DFT results

| compound | case | theory | remark | infrared intensity (per cell, field normal to the surface) [km/mol] |
|---|---|---|---|---|
| alpha-cristobalite SiO2 (101) surface carrying 4.9 × 10¹⁴ single silanols/cm² | band of the O-H stretch of weakly hydrogen-bonded OH bonded to Si (one mode per cell) at the reacting site before the step O-HfCl3* + iPrOH → O-HfCl2(OiPr)* + HCl (earlier: HfCl4 binds at O-H and loses Cl as HCl), in-plane cell area of 1.6 nm² | DFT (PBEsol) | not checked against measurements | 1.2 |
| NH2/H-terminated Si(100)-(2×1) (one of each per dimer, all NH2 on the same side of the dimer row) | band of the scissor of NH2 bonded to Si (3 modes per cell) at the reacting site before the step N-H* + SiMe3(NMe2) → N-SiMe3* + HNMe2, in-plane cell area of 1.2 nm² | DFT (PBEsol) | not checked against measurements | 27 |